Simulation summary

barium aluminum niobate (Ba₂AlNbO₆) (space group P-3m1, #164), temperature: 600, bands: hse06, doping: 21 by r2SCAN's bands fitted to HSE06's (with spin-orbit coupling) -> HSE06+SOC band gap of the bands used (negative for band overlap) 4.27 eV
bismuth tellurium iodide (BiTeI) (space group Pnma, #62), temperature: 600, bands: hse06, doping: 20 by r2SCAN's bands fitted to HSE06's (with spin-orbit coupling) -> HSE06+SOC band gap of the bands used (negative for band overlap) 0.80 eV
Ca₂PtH₄ (space group I4/mmm, #139), temperature: 600, bands: hse06, doping: 20 by r2SCAN's bands fitted to HSE06's (with spin-orbit coupling) -> HSE06+SOC band gap of the bands used (negative for band overlap) 0.23 eV
Ba₂TiSnO₆ (space group Fm-3m, #225), temperature: 600, bands: hse06, doping: 21 by r2SCAN's bands fitted to HSE06's (with spin-orbit coupling) -> HSE06+SOC band gap of the bands used (negative for band overlap) 4.48 eV
SnGe₄Te₅ (space group R3m, #160), temperature: 600, bands: hse06, doping: 19 by r2SCAN's bands fitted to HSE06's (with spin-orbit coupling) -> HSE06+SOC band gap of the bands used (negative for band overlap) 0.44 eV
LuCuTe₂ (space group Pnma, #62), temperature: 600, bands: hse06, doping: 20 by r2SCAN's bands fitted to HSE06's (with spin-orbit coupling) -> HSE06+SOC band gap of the bands used (negative for band overlap) 0.85 eV